Calculated properties

Within r2SCAN, largely disordered AuZr/amorphous hafnium oxide, with 4.5 O/nm² at the interface (remark: a learned potential made the glass; this method failed its lab check) is found to have an effective work function of 3.764 eV.